## amorphous Si3N4 surface with 4.3 NH2 nm⁻² and 4.3 NH nm⁻², triethylaluminium adsorbed, surface cell area 1.16 nm²
transition-state theory on rev-vdW-DF2//r2SCAN+rVV10 results
remark: not checked against measurements; one patch of a glass that a learned potential made; the slab has a lower form
Arrhenius activation energy of molecular desorption at 250 °C: 1.52 eV
log10 of the molecular desorption rate constant in s⁻¹ at 150 °C: 1.5
log10 of the molecular desorption rate constant in s⁻¹ at 250 °C: 5.0
log10 of the molecular desorption rate constant in s⁻¹ at 350 °C: 7.3
log10 of the molecular desorption rate constant in s⁻¹ at 450 °C: 9.0

## amorphous SiO2 with 4.1 OH/nm², MoCl5 adsorbed on a full inhibitor layer of butyltrihydroxysilane (bound by Si(nBu)(OH)3 + H* → SiC4H11O2* + H2O; 2.8 per nm²), surface cell area 1.45 nm²
transition-state theory on HSE06-D3(BJ)//r2SCAN+rVV10 results
remark: not checked against measurements; one patch of a glass that a learned potential made; the slab has a lower form; with estimated vibrations
Arrhenius activation energy of molecular desorption at 400 °C: 1.13 eV
log10 of the molecular desorption rate constant in s⁻¹ at 250 °C: 6.6
log10 of the molecular desorption rate constant in s⁻¹ at 400 °C: 9.0
log10 of the molecular desorption rate constant in s⁻¹ at 550 °C: 10.5

## bare W(110), MoCl5 adsorbed on a full inhibitor layer of (dimethylamino)dimethyl(octyl)silane (bound by SiMe2(nOct)(NMe2) → SiC11H26N* + CH3*; 1.3 per nm²), 1.48 nm² cell
transition-state theory on r2SCAN+rVV10 results
remark: not checked against measurements; the inhibitors move aside, over an unknown barrier; with estimated vibrations
Arrhenius activation energy of molecular desorption at 400 °C: 5.88 eV
lg(A/s⁻¹) for desorption of the undissociated molecule, T = 400 °C: 18.7
log10 of the molecular desorption rate constant in s⁻¹ at 250 °C: -38.0
log10 of the molecular desorption rate constant in s⁻¹ at 400 °C: -25.4
log10 of the molecular desorption rate constant in s⁻¹ at 550 °C: -17.4

## bare copper(111), bis(cyclopentadienyl)ruthenium adsorbed on a full inhibitor layer of 3-hexyne (bound by hexyne → C6H9* + ½ H2; 2.7 per nm²), surface cell area 1.48 nm²
transition-state theory on optB88-vdW//r2SCAN+rVV10 results
remark: not checked against measurements; with estimated vibrations
Arrhenius activation energy of molecular desorption at 250 °C: 0.59 eV
log10 of the molecular desorption rate constant in s⁻¹ at 150 °C: 9.3
log10 of the molecular desorption rate constant in s⁻¹ at 250 °C: 10.6
log10 of the molecular desorption rate constant in s⁻¹ at 350 °C: 11.5